Simulation summary

## As2 K2 Pt1 in Cmcm
r²SCAN results
shear elastic modulus: 12 GPa
elastic modulus (E): 31 GPa

## (10-14)-oriented Cr1 F3 surface in R-3c
r2SCAN+U results
surface formation energy: 1.00 J/m2